With r²SCAN, we obtain for a Zn atom (bonded to 4 O; 3.46 Å from the defect) at an O vacancy holding one H (charge +1; as H on metal; the missing O was bonded to 2 In and 1 Zn; nearest metals Zn at 1.9 Å, In at 1.9 Å, In at 2.1 Å, Zn at 3.4 Å and Zn at 3.5 Å) in amorphous ternary oxide containing indium and zinc in a mole ratio of 1 to 1 (remark: not checked against measurements; a learned potential made the glass; without the cell's charged background, about 0.2 eV higher per unit of positive charge; with the core hole its sign may differ) an initial-state Zn 1s binding-energy shift (relative to its element's mean in the defect-free film) of -0.08 eV and an initial-state Zn 1s binding-energy shift (relative to the same atom without the defect) of 0.10 eV.

Calculations on the ionizing collision of an electron with a free SiHFBr molecule producing SiHF + Br⁺ + 2e with PBE0-D3(BJ)//ωB97X-D3(BJ) (remark: not checked against measurements) yield a thermochemical threshold energy at 0 K of 14.64 eV.